Simulation summary

When YMoSe<sub>3</sub> (yttrium molybdenum selenide) (P3m1) (under uniaxial strain of +1.5% in the [11-20] direction) is calculated with PBE+D3(BJ), the mean density of states in a window of roughly ±0.2 eV centred on E<sub>F</sub> is 0.506 states/eV per atom, the degree of spin polarisation around E<sub>F</sub> is -1.08 %, the largest on-site spin moment is 1.098 μ_B, the E<sub>strained</sub> − E<sub>unstrained</sub> is 0.859 meV/atom and the uniaxial stress σ (positive in tension) is 0.635 GPa.

When AlP<sub>2</sub>N<sub>3</sub> (C2/m) ((001)-plane biaxial strain: +1%) is calculated with rev-vdW-DF2, the calculated bandgap is 0.0 eV.

When a two-dimensional crystal of Co<sub>2</sub>AsI is calculated with DFT (LDA) (remark: doubtful), the work function is 4.6 eV.

We ran DFT-PBE on Ag<sub>3</sub>In<sub>4</sub>Sb (silver indium antimonide) (Pm) and found that its ΔE<sub>f</sub> is 0.0 eV/atom.